DFT results

According to r²SCAN+rVV10, a wurtzite Al$_{0.67}$Sc$_{0.33}$N(0001) film sandwiched between two Pt(111) electrodes under short-circuit boundary conditions (8 cation planes thick, ordered alloy with zigzag chains of the rarer cation, fcc Pt strained to fit the film, abrupt single-domain model, with 1/3 N removed for each outermost cation at its top interface, polarized away from the top interface, at the interface that the polarization points away from) (remark: not checked against measurements) has an interfacial N–Pt contact density (N in the film, Pt in the electrode) of 7.2 per nm², a length of the shortest contact between nitrogen in the film and platinum in the electrode of 2.10 angstrom, an average N–Pt contact length (N in the film, Pt in the electrode) of 2.15 angstrom, an interfacial Al–Pt contact density (Al in the film, Pt in the electrode) of 21.7 per nm², a length of the shortest contact between aluminum in the film and platinum in the electrode of 2.50 angstrom and an average Al–Pt contact length (Al in the film, Pt in the electrode) of 2.75 angstrom.